Calculated properties

compound; space group; functional; elastic Debye temperature [K]
Cl2 F2 H1 Na5; C2/m; SevenNet-0+D3(BJ) (machine-learned potential); 379.9